Calculated properties

Crystal; Space group; System; Method; Result
K3Na(SO4)2; P-3m1; -; the Bethe-Salpeter equation for an X-ray absorption spectrum (on r2SCAN's bands); BSE-calculated cross-section σ at the first peak of the sulfur K-edge NEXAFS spectrum 1.35 Mb
antiperovskite Ca3BiN; Pm-3m; -; HSE06; "largest eigenvalue of the κ_l tensor at 300 K (HSE06 + BTE) 5.24 W/m-K; bulk-normalised phonon thermal conductivity κ_ph/κ_ph,bulk at grain size d = 50 nm and T = 300 K (HSE06) 64.9 %"
sodium gadolinium titanium oxide NaGdTi₂O₆; Pmn2₁, #31; -; r2SCAN+U; mean atomic volume 11.1 A^3/atom
Hf4ZnN2; Cmcm; -; r2SCAN; phonon-limited resistivity at 300 K along the most conductive direction (r2SCAN) 18.12 uOhm cm
strontium hafnium sulfide Sr₂HfS₄; Pbam, #55; -; r2SCAN; computed direct band gap 1.87 eV
hafnium telluride Hf₃Te₂; I4/mmm, #139; -; r2SCAN; "rms group velocity of electrons at the Fermi energy 4.67 10⁵ m/s; a-axis plasma frequency 3.62 eV; plasma energy along the b direction 3.62 eV; c-axis plasma frequency 1.42 eV; average in-plane plasma frequency (r2SCAN) 3.62 eV"
Y-Mg-Pd compound Y₃Mg₂Pd₃; P6₃/mcm, #193; -; r2SCAN; r2SCAN electron-phonon resistivity at 300 K in the lowest-resistivity direction, including any SOC correction 65.61 uOhm cm
MgAl2SiN4; Pmn21; temperature: 300; Boltzmann equation in r2SCAN+rVV10; "orientation-averaged phonon thermal conductivity at 300 K from r²SCAN Boltzmann transport calculations 105.59 W/m-K; lattice thermal conductivity along the least conductive direction at 300 K (BTE, r2SCAN) 101.59 W/m-K; κ_L,max/κ_L,min at 300 K (r2SCAN, BTE) 1.08; mean phonon Γ/ω at 300 K (r2SCAN BTE) 0.28 %; fraction of the phonon thermal conductivity carried by interband tunneling at 300 K (r2SCAN BTE) 0.27 %"
C3 N4 Ti8; C2/m, #12; -; r2SCAN+rVV10; incompressibility 260 GPa
indium vanadium oxide In₂VO₅; Pnma, #62; (1 0 2) surface; r2SCAN; γ_surf 0.98 J m-2
bismuth indium sulfide BiInS₃; P2₁/m, #11; -; r2SCAN+rVV10; "shear modulus of elasticity 22 GPa; elastic modulus (E) 56 GPa"
barium thorium oxide Ba₆ThO₈; Fm-3m, #225; -; HSE06; formation enthalpy -2.84 eV per atom
Os-Sn compound Os₃Sn₇; Im-3m, #229; (2 1 1) surface; r2SCAN; work function 4.30 eV
samarium iridium antimonide SmIrSb; Pnma, #62; (2 0 1) surface; r2SCAN+rVV10; work function 3.46 eV
sodium barium oxide NaBa₂O; Cmme, #67; -; Meep, on r2SCAN+rVV10; "wire-grid PER at 248 nm 3.2 dB; TM transmittance of the wire-grid polarizer at 248 nm 39 %"
CuGa2AsSe2; I-4m2; -; HSE06; computed band-gap energy 0.89 eV
titanium arsenide Ti₅As₃; Pnma, #62; (0 1 0) surface; r2SCAN; work function 4.13 eV
ordered Ga₀.₅Al₁.₅O₃; R3, #146; -; r2SCAN+U, for one domain at 0 K; unsigned longitudinal piezoelectric modulus d in the c direction 0.8 pC/N
Cs2 O4 Te1; Pnma, #62; (0 1 0) surface; r2SCAN; γ_surf 0.22 J m-2
Ta-Nb-In compound TaNb₁₂In₃; Fm-3, #202; -; r2SCAN; net magnetic moment μ 0.00 μB per atom
tantalum telluride TaTe₃; Cmcm, #63; -; optB86b-vdW; formation enthalpy -0.29 eV per atom
Zr-Mn-Fe compound Zr₂MnFe₃; R-3m, #166; -; r2SCAN; formation enthalpy -0.19 eV per atom
Li-Ag compound Li₁₃Ag₃; Amm2, #38; -; r2SCAN with the coupling to phonons; linear specific heat coefficient γ_el (r2SCAN, incl. any SOC correction) 20.87 mJ/(mol K²)
Fe-Ga compound Fe₅Ga₃; Cmmm, #65; -; r2SCAN; "energy width of the hyperbolic regime 0.00 eV; CIE 1976 a,b chroma 8; L* colour parameter 80; color coordinate a* -1; yellowness (b*) 8; minimum plasma energy over polarizations 5.32 eV"